{"compound": "tetragonal MgRh2Pt", "space_group": "P4/mmm, no. 123", "system": "neutral v(Mg) defect, 32-atom supercell", "method": "DFT (PBEsol)", "density of states within about 0.4 eV of the Fermi level [states/eV per atom]": 0.977}
{"compound": "MgSc3S", "space_group": "Pm-3m", "method": "SOGGA", "density of states within about 0.4 eV of the Fermi level [states/eV per atom]": 0.906}
{"compound": "orthorhombic W13Cr3", "space_group": "Amm2, no. 38", "method": "SG4", "density of states within about 0.4 eV of the Fermi level [states/eV per atom]": 0.599}
{"compound": "Ti6O", "space_group": "C2/m", "system": "Pb substituting for Ti, 1 in 24", "method": "vdW-DF2", "density of states within about 0.4 eV of the Fermi level [states/eV per atom]": 1.029}
{"compound": "orthorhombic Hf2ZrNbN4", "space_group": "Pmm2, no. 25", "system": "neutral v(Nb) defect, 32-atom supercell", "method": "hybrid DFT (HSE06)", "density of states within about 0.4 eV of the Fermi level [states/eV per atom]": 0.237}
{"compound": "rhombohedral CaInB2O6", "space_group": "R-3, no. 148", "system": "Si(B) defect, sublattice concentration 1/8", "method": "r2SCAN-L", "density of states within about 0.4 eV of the Fermi level [states/eV per atom]": 0.467}
{"compound": "monoclinic SrCa2YSe4", "space_group": "P2/m, no. 10", "system": "neutral Sr(i) defect, 32-atom supercell", "method": "AM05", "density of states within about 0.4 eV of the Fermi level [states/eV per atom]": 0.339}
{"compound": "tetragonal Sr2PtNSb", "space_group": "P4/mmm, no. 123", "system": "Sn(Sb) defect, sublattice concentration 1/6", "method": "r2SCAN+SOC", "density of states within about 0.4 eV of the Fermi level [states/eV per atom]": 0.294}
{"compound": "hexagonal Nb3CN2", "space_group": "P-6m2, no. 187", "system": "neutral v(Nb) defect (site 3 of 3), 48-atom supercell", "method": "DFT (r2SCAN)", "density of states within about 0.4 eV of the Fermi level [states/eV per atom]": 0.344}
{"compound": "Ca8PN4", "space_group": "F-43m", "system": "C substituting for N, 25% C", "method": "DFT (LDA)", "remark": "doubtful: the average over energy may be far from the value at the Fermi level itself, and can even change the other way", "density of states within about 0.4 eV of the Fermi level [states/eV per atom]": 0.566}
{"compound": "hexagonal V2CSi", "space_group": "P63/mmc, no. 194", "method": "LAK", "density of states within about 0.4 eV of the Fermi level [states/eV per atom]": 0.484}
{"compound": "tetragonal NiAgCu2", "space_group": "P4/mmm, no. 123", "method": "DFT (PBEsol)", "density of states within about 0.4 eV of the Fermi level [states/eV per atom]": 0.722}
{"compound": "orthorhombic Au7AgIn6Sn2", "space_group": "Pmm2, no. 25", "system": "neutral In(i) defect, 32-atom supercell", "method": "r2SCAN+SOC", "density of states within about 0.4 eV of the Fermi level [states/eV per atom]": 0.310}
{"compound": "monoclinic Ti5VC3N3", "space_group": "Pm, no. 6", "system": "neutral Va(N) defect (next to 5 Ti and 1 V), 24-atom supercell", "method": "hybrid DFT (HSE06)", "density of states within about 0.4 eV of the Fermi level [states/eV per atom]": 0.278}
{"compound": "orthorhombic MoRu4Co3", "space_group": "Cmm2, no. 35", "method": "DFT (PBEsol)", "density of states within about 0.4 eV of the Fermi level [states/eV per atom]": 1.140, "spin polarisation near the Fermi level [%]": 0.37, "largest spin moment on one atom [μB]": 0.622}
{"compound": "trigonal Mo2C", "space_group": "P-31m, no. 162", "system": "Nb(Mo) defect, sublattice concentration 1/18", "method": "rVV10", "density of states within about 0.4 eV of the Fermi level [states/eV per atom]": 0.623}
{"compound": "Y2Rh3Au", "space_group": "R-3m", "system": "In substituting for Au, 1 in 4", "method": "SG4", "density of states within about 0.4 eV of the Fermi level [states/eV per atom]": 0.800}
{"compound": "Mn5Si3-type Zr5Si3", "space_group": "P63/mcm, no. 193", "system": "Ga(Si) defect, sublattice concentration 1/12", "method": "HISS", "density of states within about 0.4 eV of the Fermi level [states/eV per atom]": 0.352}
{"compound": "TiRhAl5", "space_group": "P4/mmm", "method": "optB86b-vdW", "density of states within about 0.4 eV of the Fermi level [states/eV per atom]": 0.405}
{"compound": "FeNiB", "space_group": "Pmma", "system": "neutral Fe vacancy (11-fold site), 36-atom cell", "method": "hybrid DFT (HSE06)", "density of states within about 0.4 eV of the Fermi level [states/eV per atom]": 0.259, "spin polarisation near the Fermi level [%]": -32.90, "net spin moment of the cell [μB]": 35.67, "largest spin moment on one atom [μB]": 3.257}
{"compound": "tetragonal CuTiGe", "space_group": "I4/mmm, no. 139", "system": "Bi(Ge) defect, sublattice concentration 1/18", "method": "r2SCAN+D3(BJ)", "density of states within about 0.4 eV of the Fermi level [states/eV per atom]": 0.382}
{"compound": "tetragonal YAu2GaAl", "space_group": "P4/nmm, no. 129", "system": "neutral v(Al) defect, 30-atom supercell", "method": "DFT (r2SCAN)", "density of states within about 0.4 eV of the Fermi level [states/eV per atom]": 0.467}
{"compound": "tetragonal ScNbSi", "space_group": "P4/nmm, no. 129", "method": "r2SCAN-L", "density of states within about 0.4 eV of the Fermi level [states/eV per atom]": 0.762}
{"compound": "orthorhombic Mn2Ni5Si", "space_group": "Pbam, no. 55", "system": "Mo(Mn) defect, sublattice concentration 1/8", "method": "DFT (r2SCAN)", "density of states within about 0.4 eV of the Fermi level [states/eV per atom]": 0.476, "spin polarisation near the Fermi level [%]": -5.01, "net spin moment of the cell [μB]": 38.4, "largest spin moment on one atom [μB]": 3.766}